[PBEsol] α-cristobalite SiO2(101) surface with 4.9 single silanol groups per nm², band of the bend of OH bonded to Si (mixed with the bend of CH bonded to two C and Hf; one mode per cell) at the reacting site after the step O-Hf(C5H5)2Cl* + H2O → O-Hf(C5H5)2(OH)* + HCl (earlier: HfCp2Cl2 binds at O-H and loses Cl as HCl), cell covering 1.6 square nanometres (remark: not checked against measurements; another conformer than in r2SCAN+rVV10; the product may have lower forms): infrared intensity (per cell, field normal to the surface) = 62 km/mol